Calculated properties

Formula & Case & Method & Remark & Arrhenius Ea for molecular desorption at 250 °C [eV] & 150 °C rate constant for desorption as the intact molecule, as log10(k/s⁻¹) & 250 °C rate constant for desorption as the intact molecule, as log10(k/s⁻¹) & 350 °C rate constant for desorption as the intact molecule, as log10(k/s⁻¹) \\
\hline
amorphous SiO2 with 4.1 OH per nm² & Mo(C6H6)2 adsorbed on a full inhibitor layer of acetic acid (bound by AcOH + OH* → C2H3O2* + H2O; 3.4 per nm²), 1.45 nm² cell & transition-state theory on optB88-vdW//r2SCAN+rVV10 & not checked against measurements; a structure isn't fully relaxed; one patch of a glass that a learned potential made; the slab has a lower form; with estimated vibrations & 0.79 & 7.0 & 8.8 & 10.0 \\